Computed values

[HSE06] monoclinic hafnium oxide, Lu–Sc complex (Lu_Hf–Sc_Hf) (remark: the host may rearrange around Lu_Hf–Sc_Hf(+2); shallow levels aren't counted): highest stable q = 2 e
[r2SCAN] BiGaTeO6 in P312, (0001) surface, ending in half a plane of Bi over 3 O, from the bulk band edges: E_vac − E_CBM = 2.49 eV
[HSE06] Tl2Nb6VCl18 in R-3, No. 148, (01-12) facet, Tl termination above Cl, from the bulk band edges: E_vac − E_CBM = 3.42 eV
[r2SCAN+U] Rh2O3(II)-type ferric oxide, (001) facet, a half-occupied layer of O termination above O and Fe, from the bulk band edges: E_vac − E_CBM = 4.85 eV; vs experiment: Fe2O3 (α, R-3c): electron affinity 4.5 eV
[r2SCAN with HSE06 band edges] NaErO2 in C2/c, No. 15, interstitial Na, in the growth that favours it most (remark: further charges may be stable): formation energy with the Fermi level at midgap = 1.00 eV
[r2SCAN+U] LuMoO4 in C2/c, No. 15, (110) facet, LuO termination above O: isotropic part of the surface stress tensor (positive for tension) = 1.2 N/m
[r2SCAN with HSE06 band edges] BaNbSbO6 in P-31c, No. 163, Sb vacancy: (0/-) level relative to the valence band maximum = 2.23 eV, (0/-) level's depth below the conduction band minimum = 1.98 eV, (-/2-) level relative to the valence band maximum = 2.68 eV, (-/2-) level's depth below the conduction band minimum = 1.53 eV, (2-/3-) level relative to the valence band maximum = 3.21 eV, (2-/3-) level's depth below the conduction band minimum = 1.00 eV
[r2SCAN] beta-silicon nitride in P63/m, No. 176, Al–Ge complex (Al_Si–Ge_Si): Eb for Al_Si^0 + Ge_Si^0 ⇌ (Al_Si-Ge_Si)^0 (> 0 is attractive) = -0.06 eV, Eb for Al_Si^- + Ge_Si^0 ⇌ (Al_Si-Ge_Si)^- (> 0 is attractive) = -0.05 eV
[HSE06] α-gallium nitride, Sc–vacancy complex (Sc_Ga–V_N): (3+/2+) level relative to the valence band maximum = 0.30 eV, (3+/2+) level's depth below the conduction band minimum = 2.90 eV, (2+/+) level relative to the valence band maximum = 0.36 eV, (2+/+) level's depth below the conduction band minimum = 2.84 eV, (+/0) level relative to the valence band maximum = 2.67 eV, (+/0) level's depth below the conduction band minimum = 0.53 eV
[r2SCAN with HSE06 band edges] CaIn2P2 in P63/mmc, N on P's site, in the growth that favours it most: energy of formation for net charge 0 with the electron chemical potential at the VBM = 1.40 eV, energy of formation for net charge -1 with the electron chemical potential at the VBM = 2.40 eV, energy of formation for net charge -2 with the electron chemical potential at the VBM = 3.50 eV
[r2SCAN+rVV10 with HSE06 band edges] Mg2SnSiAs4 in I-4, No. 82, As vacancy: number of unpaired electrons in the +1 charge state = 0.00, number of unpaired electrons in the 0 charge state = 1, number of unpaired electrons in the -1 charge state = 0.00
[r2SCAN] CaF2-type nickel disilicide, dilute Co solute (remark: it replaces Ni; with a chemical potential of -1.05 eV for the replaced atom): solution enthalpy referenced to the pure solute element = -1.63 eV